DFT results

r²SCAN gives La₃Ni₃Sn (P6₃/m) a principal component of the electric field gradient at the lanthanum site of -8.90 ×10²¹ V/m², a lanthanum electric field gradient (EFG) asymmetry parameter of 0.46, a magnitude of C_Q(La) of 44.3 MHz, a highest zero-field quadrupole resonance frequency of the La nuclei of 9.29 MHz, a principal component of the electric field gradient at the nickel site of -2.89 ×10²¹ V/m² and a nickel electric field gradient (EFG) asymmetry parameter of 0.68. r²SCAN gives Sr₃Rh₇Zn₂ (R-3m) a principal component of the electric field gradient at the zinc site of -8.07 ×10²¹ V/m², a zinc electric field gradient (EFG) asymmetry parameter of 0.00, a magnitude of C_Q(Zn) of 23.8 MHz and a highest zero-field quadrupole resonance frequency of the Zn nuclei of 7.14 MHz.